According to PBEsol on r²SCAN+rVV10 geometries, an unsupported ultrathin film of rutile-phase TiO2 (P42/mnm) consisting of 10 cation planes parallel to (001) (-2% equibiaxial strain, adsorbate-free) (remark: not checked against measurements; these methods wrongly put other TiO2 phases below rutile) has an energy relative to the bulk rutile (P42/mnm) phase without strain of 362.0 meV per cation and an energy of the equally strained crystal that it was cut from relative to the bulk rutile (P42/mnm) phase without strain of 34.4 meV per cation.